Calculated properties

r2SCAN meta-GGA gives SnHg5S3TeSe2 [Cm] (on the lattice of SnPb5S3TeSe2) an average nearest-neighbor distance ⟨d_NN⟩ of 2.563 Å and an average distance from the Hg site to its 6 nearest neighbors of 3.110 Å.
HSE06+D3 gives alpha-CF4 [C2/c] an average nearest-neighbor distance ⟨d_NN⟩ of 1.326 Å and a conventional unit cell angle β of 119.3 °.
HSE06 hybrid DFT gives rhombohedral Ba3Be3As2PH3 [R3] ((10-10) in-plane biaxial strain of +2.4%, no out-of-plane cell relaxation) an average nearest-neighbor distance ⟨d_NN⟩ of 1.955 Å, a min. H–1NN distance of 1.464 Å and a distance from H to its farthest first-shell neighbor of 1.464 Å.
r2SCAN meta-GGA predicts that monoclinic Mn5Fe [Cm] ((100) in-plane biaxial strain of +1.6%, no out-of-plane cell relaxation) has an average nearest-neighbor distance ⟨d_NN⟩ of 2.411 Å, a min. Mn–1NN distance of 2.390 Å and a distance from Mn to its farthest first-shell neighbor of 2.504 Å.
r2SCAN meta-GGA gives orthorhombic Ca2Ir2Pb [Immm] (with the lattice vectors of Ca2Ir2Al) an average nearest-neighbor distance ⟨d_NN⟩ of 2.657 Å and an average distance from the Pb site to its 4 nearest neighbors of 2.587 Å.
r2SCAN meta-GGA predicts that trigonal Sr3Cu2Zn2As4 [P-3m1] ((0001) in-plane biaxial strain of +2.4%, no out-of-plane cell relaxation) has an average nearest-neighbor distance ⟨d_NN⟩ of 2.732 Å, a min. Zn–1NN distance of 2.588 Å and a distance from Zn to its farthest first-shell neighbor of 2.602 Å.
r2SCAN meta-GGA predicts that tetragonal BaTa4C6 [P4/mmm] (+2% [110] uniaxial strain, lateral dimensions fixed) has an average nearest-neighbor distance ⟨d_NN⟩ of 2.191 Å, a min. Ba–1NN distance of 3.024 Å and a distance from Ba to its farthest first-shell neighbor of 3.240 Å.
r2SCAN meta-GGA gives hexagonal WC [P-6m2] (+3% [11-20] uniaxial strain, lateral dimensions fixed) an average nearest-neighbor distance ⟨d_NN⟩ of 2.206 Å, a min. C–1NN distance of 2.206 Å and a distance from C to its farthest first-shell neighbor of 2.226 Å.